Simulation summary

## NbNiCo4 [F-43m], lattice parameters set to NbRhCo4 values
DFT (PBEsol) results
computed band gap: 0.0 eV